1. Si(001)-2×1 with H termination, reaction SnCl2(g) + H* → SnHCl2* (insertion in a surface bond) at a surface Si atom, calculated in a cell of 2.36 square nanometers: HSE06-D3(BJ)//r2SCAN+rVV10 with a CCSD(T) cluster correction (remark: not checked against measurements) forward barrier from the adsorbed state 1.60 eV, TS energy relative to isolated reactants 0.92 eV, reverse barrier 1.44 eV, overall activation energy (maximum energy increase from any state to any later state) 1.60 eV
2. amorphous SiO2 surface with a coverage of 4.1 OH/nm², etch step (*O)SiF3 + SF4(g) → *OSF3 + SiF4(g) (SF4 breaking the last Si-O back bond; once the site has reacted with 2 HF), initial coordination shell of the reacting Si: 3 F at 1.56, 1.57 and 1.57 Å plus 1 O at 1.60 Å, scissile bond 1.60 Å, supercell area 1.45 nm²: RPBE//r2SCAN+rVV10 (remark: r2SCAN+rVV10 missed its lab check on barriers; one patch of a glass that a learned potential made; one site of one small amorphous model; the surface is metastable, as it has a lower form) forward barrier from the adsorbed state 1.01 eV, TS energy relative to isolated reactants 1.09 eV, back-reaction barrier from an intermediate -0.13 eV